Crystal	Space group	Case	Theory	Remark	Largest spin moment on one atom [μB]
orthorhombic Li$_3$CrO$_4$	Pmn2$_1$, orthorhombic	-	r2SCAN	-	1.007
tetragonal TiNbO$_4$	I$\bar{4}$m2, tetragonal	-	PBE	-	0.324
Fe2Se3O9	P63/m	-	r2SCAN	not the ground state	4.116
L10 FePt	-	neutral B in an interstitial position, under +1.6% of biaxial strain in the (001) plane, 32-atom cell	PBE	doubtful	3.000
orthorhombic Li$_3$MnO$_2$F$_2$	Cmmm, orthorhombic	-	PBE+U	-	3.820
CoSnO3	R-3	-	revTPSS	-	2.612
trigonal LiBaGaF$_6$	P312, trigonal	neutral missing F atom, 27-atom cell	PBE	doubtful	0.346
tetragonal BaCo$_2$As$_2$ (101) surface	I4/mmm, tetragonal	7.3 Å film	PBEsol	doubtful	0.000
orthorhombic RuNbO$_4$	F222, orthorhombic	-	r2SCAN	-	0.611
orthorhombic Li$_2$VAlO$_4$	Pmmn, orthorhombic	-	WC	-	1.727
BaTiSe2H2	Pmm2	Cl substituting for Se (6-fold site), 1 in 8	PBE	-	0.290
B3 AlP	-	neutral missing P atom, 54-atom cell	r2SCAN+D3(BJ)	-	0.054
rhombohedral MgMnS$_3$	R$\bar{3}$, rhombohedral	-	LDA	-	2.489
trigonal K$_3$ClI$_2$	P$\bar{3}$m1, trigonal	Te on the I site, 1 in 8	r2SCAN	doubtful	0.651
orthorhombic HfTiVN$_3$ (010) surface	Imm2, orthorhombic	4.4 Å film	r2SCAN	doubtful	1.413
monoclinic VNbAs$_2$Cl$_2$	P2/m, monoclinic	Ta on the Nb site, 1 in 4	r2SCAN	doubtful: the cell may not be fully relaxed	1.878
Ca3MnO4	C2/m	(010) surface, 5.0 Å film	PBE+U	-	4.471
Ba2SrTi3O9	Pmm2	neutral Ba vacancy, 30-atom cell	r2SCAN	-	0.252
trigonal Mn$_2$NiO$_3$	P$\bar{3}$m1, trigonal	-	PBE	-	3.950
orthorhombic BiCrS$_2$Br$_2$	Pmm2, orthorhombic	2D sheet, 1 layer	r2SCAN	-	3.088
tetragonal YBaCuFeO$_5$	P4mm, tetragonal	-	PBE	-	3.706
rhombohedral GaAlS$_3$	R3c, rhombohedral	neutral missing Ga atom, 40-atom cell	r2SCAN+D3(BJ)-ATM	-	0.210
rhombohedral SbFeSe$_3$	R3, rhombohedral	-	PBEsol	-	2.680
WVS2Se2	P3m1	-	HSE06	-	1.047
tetragonal Ba$_2$CoMnO$_5$	P4/mmm, tetragonal	-	PBE	-	3.452
Al2SeS	P-6m2	neutral Al vacancy (next to 1 Al and 3 S), under +1.5% of biaxial strain in the (0001) plane (on the ordered crystal's own axes), 32-atom cell	SCAN	-	0.066
rhombohedral TiGaCl$_6$	R3, rhombohedral	2D sheet, 2 layers	rVV10	-	0.634
MgCr2S4	Fd-3m	-	PBEsol	-	2.886
cubic CeB$_6$ (111) surface	Pm$\bar{3}$m, cubic	7.1 Å film	LDA	-	0.430
tetragonal ordered Hf$_{0.5}$Zr$_{0.5}$O$_2$	P$\bar{4}$m2, tetragonal	F on the O site (next to 2 Zr), 6.25% F	PBE	-	0.165
Ce$_2$O$_3$	-	film, in (0001) orientation,, about 12 Å thick, with S for the outermost O	r2SCAN	-	0.949
tetragonal K$_4$SrSe$_2$F$_2$	P4/mmm, tetragonal	Sb on the Se site (4-fold site), 12.5% Sb	PBE+D3(BJ)	doubtful	0.278